Task: estimate the CCSD(T)//PBE0-D3(BJ) result for the gas-phase reaction InCl2(O2CH) → InCl2 + O2CH (remark: not checked against measurements; a large T1 diagnostic; the program warned about an electronic state).
Answer: bond dissociation enthalpy at 298 K 404.3 kJ/mol